Calculated properties

orthorhombic Bi$_{2}$O$_{8}$OsSr (Cmmm)
functional: r2SCAN with spin–orbit coupling
hole-band spin splitting: 0.00 meV
valence-band spin-splitting coefficient α: 0.00 eV Å
spin splitting of the conduction band: 0.00 meV
k-linear conduction-band spin-splitting coefficient: 0.00 eV Å